DFT (r2SCAN) gives Na4SeSO8 in F222 a mean distance from S to its 4 nearest neighbours of 1.487 Å. GLLB-SC predicts that a (010)-oriented surface of In<sub>2</sub>GaP<sub>2</sub>As in Imm2 (18.4 Å film) has a theoretical smallest direct gap of 1.637 eV. DFT (PBE) gives a (111)-oriented surface of L12 Fe<sub>3</sub>Ge (8.4 Å film) a net magnetic moment of 1.68 μB per atom. RPBE predicts that Cu<sub>4</sub>Zn in I4/m has a density of states within about 0.2 eV of the Fermi level of 0.291 states/eV per atom. DFT (PBE) predicts that tantalum phosphide in P-6m2 (under -1.2% of biaxial strain in the (0001) plane) has a density of states within about 0.4 eV of the Fermi level of 0.172 states/eV per atom. DFT (LDA) gives In<sub>4</sub>AlP<sub>3</sub>Sb<sub>2</sub> in R3m (remark: doubtful: it includes the strain energy of another functional's geometry) a formation energy of -0.17 eV per atom. DFT (LDA) gives Ni substituting for As in Ca4BiAs in I4mm (1 in 5) (remark: doubtful) a net spin moment of the cell of 0.000 μB and a largest spin moment on one atom of 0.000 μB. DFT (r2SCAN) predicts that Al<sub>2</sub>CS in P3m1 has a mean electron effective mass of 0.40 electron masses. DFT (r2SCAN) predicts that VIr3 in Pm-3m has a formation energy of -0.53 eV per atom. r2SCAN+rVV10 gives the H<sub>i</sub><sup>0</sup> defect in tungstenite (tungsten disulfide) in P6<sub>3</sub>/mmc (24-atom cell) a theoretical widest gap near the Fermi level of 0.635 eV and a theoretical gap between filled and empty levels of 0.000 eV. In the lab, undoped WS2 (P63/mmc) shows a band gap of 1.35 eV (indirect). DFT (PBE) predicts that the S<sub>Cl</sub> defect in Mg<sub>2</sub>PCl in R3m (1 in 7) has a lattice constant a of 4.212 Å, a lattice constant c of 20.17 Å, a mean distance from the doped site to its 4 nearest neighbours of 2.498 Å and a change in volume per atom of -0.686 %. AM05 gives a (110)-oriented surface of Pb<sub>3</sub>SeTe<sub>2</sub> in I4/mmm (6.3 Å film) (remark: doubtful: it includes the strain energy of another functional's geometry) a surface energy of 0.14 J/m².